First-principles data

[PBEsol+D3] Mg3Cd3SeTe5 (space group P3m1): ΔHf = -0.56 eV/atom
[r2SCAN+SOC] AgGaSc (space group Imm2): ΔHf = -0.49 eV/atom
[PET-OMat-S (machine-learned potential)] Al4InN4Sb (space group R3m): ΔHf = -0.76 eV/atom
[mBEEF] MgYNi4 (space group F-43m): ΔHf = -0.40 eV/atom
[LDA+SOC] CLa2 (space group P-3m1) (remark: doubtful: it includes the strain energy of another functional's geometry): ΔHf = -0.08 eV/atom
[r²SCAN] Al4Nb3Ti3W2 (space group I4/mmm): ΔHf = -0.25 eV/atom
[PET-OMat-S (machine-learned potential)] PScSe (space group I4/mmm): ΔHf = -1.22 eV/atom
[LDA] CuPt8 (space group I4/mmm): ΔHf = -0.04 eV/atom
[revTPSS] ScInAl2N4 (space group R3m) (remark: doubtful: it includes the strain energy of another functional's geometry): ΔHf = -0.98 eV/atom
[GGA-PBEsol] CMoN2Nb3 (space group Imm2): ΔHf = -0.85 eV/atom
[OFR2] La2AuO2 (space group I4/mmm): ΔHf = -2.66 eV/atom
[SevenNet-0 (machine-learned potential)] Au2K2SSe3 (space group Amm2): ΔHf = -0.61 eV/atom
[AM05] Fr2AuCl5 (space group P4/mmm) (remark: doubtful: it relaxed to a cell whose proportions differ from the given one's by over 8%): ΔHf = -1.10 eV/atom
[r2SCAN+rVV10] As2CdGe2 (space group R-3m): ΔHf = 0.02 eV/atom
[GGA-PBEsol] AuCl2Cs3 (space group I4/mmm): ΔHf = -1.39 eV/atom
[r²SCAN] Ga2ScZn (space group R-3m): ΔHf = -0.37 eV/atom